Calculated properties

Formula	Symmetry	Case	Theory	Remark	top zone-centre optical mode [cm⁻¹]
MoSeTe	P-6m2, no. 187	+2.4% isotropic strain within the (0001) plane	rev-vdW-DF2	without LO-TO splitting	320